Calculations on Fe$_{2}$Ni$_{9}$Pb [P4/mmm] with BEEF-vdW yield a net spin moment of 0.87 μB/atom. With DFT-r2SCAN, we obtain for V$_{2}$CoAuNi$_{8}$ [P-4m2] (remark: doubtful) a net spin moment of 0.17 μB/atom. Calculations on Tl4MnHfF12 [R-3m] (at 6 GPa) with DFT-PBEsol yield a net spin moment of 0.17 μB/atom. Calculations on Fe4Pt5Ni [P4/mmm] (at 1.5 GPa) with DFT-PBEsol yield a net spin moment of 1.36 μB/atom.